First-principles data

Compound, System, Theory, Remark, "Base-10 logarithm of the per-bond reaction rate in s⁻¹ under equilibrium with the gas phase (p = 1 bar, T = 400 °C)", "Base-10 logarithm of the per-bond reaction rate in s⁻¹ under equilibrium with the gas phase (p = 1 bar, T = 900 °C)"
a-Si:H with 10 at.% H (H12Si108 model), "reaction Si-Si + HCl → Si-Cl + H-Si of one molecule with one Si-Si bond, for cleavage of one 2.33 Å bond selected for a low saddle-point energy, between the attacked Si (bonded to 4 Si) and the leaving Si (bonded to 4 Si, at 89°, 111° and 134° to the bond)", transition-state theory on r2SCAN+rVV10, not checked against measurements; a learned potential made the glass; other bonds change too; some cells of the glass have a lower form; no tunnelling or back reaction, 4.8, 5.6